We ran CCSD(T)//ωB97X-D3(BJ) on gas-phase ligand exchange between VOCl3 and Zn(C2H5)2 to form VO(C2H5)Cl2 and Zn(C2H5)Cl (remark: not checked against measurements) and found that its enthalpy change of the reaction at 298 K is -61.4 kJ mol⁻¹.